DFT results

cubic ScAl (#221), substrate-free layer, 3.02 nm thick, parallel to the (111) plane, 31 atomic layers, both faces Al-terminated, 300 K, current along [10-1], by projection on atomic spheres; r²SCAN; G_layer/G_total (ballistic, layer 7 from the top, Al): 0.4 %; G_layer/G_total (ballistic, layer 8 from the top, Sc): 6.0 %; G_layer/G_total (ballistic, layer 9 from the top, Al): 0.4 %; G_layer/G_total (ballistic, layer 10 from the top, Sc): 7.0 %; G_layer/G_total (ballistic, layer 11 from the top, Al): 0.6 %; G_layer/G_total (ballistic, layer 12 from the top, Sc): 7.0 %
Ag (Fm-3m), free-standing 0.71 nm thick (111) film, 3 atomic layers, with 6.9 Cl atoms/nm² adsorbed in an ordered layer on the top face, 300 K, current along [10-1], by projection on atomic spheres; r²SCAN (remark: the adsorbed atoms are so close that they probably repel and overlap); proportion of the total ballistic conductance G_bal in the chlorine adlayer: 16.2 %; layer-resolved ballistic conductance fraction (layer 1 from the top): 23.3 %; layer-resolved ballistic conductance fraction (layer 2 from the top): 30.2 %; layer-resolved ballistic conductance fraction (layer 3 from the top): 30.4 %